Task: estimate the HSE06 hybrid DFT result for ZnSiBi2 (No. 122) (remark: without LO-TO splitting).
Answer: top optical phonon 313 cm⁻¹

Q: What does PET-OMAD-S (machine-learned potential) give for CaGe2Si2 (No. 194) (remark: without LO-TO splitting)?
A: The top optical phonon is 324 cm⁻¹.